With AM05, we obtain for FeTi2S4 (C2/m, monoclinic) (+3% biaxial strain in the (001) plane) a theoretical bandgap energy of 0.00 eV. Calculations on fluorite-type strontium fluoride (+0.5% biaxial strain in the (001) plane) with PBEsol yield a theoretical bandgap energy of 6.59 eV. With PBE0@PBE, we obtain for SnSiC2 (R3m, rhombohedral) a theoretical bandgap energy of 2.33 eV. With GW (G0W0@PBE), we obtain for InAl2As3 (P3m1, trigonal) a theoretical bandgap energy of 1.34 eV.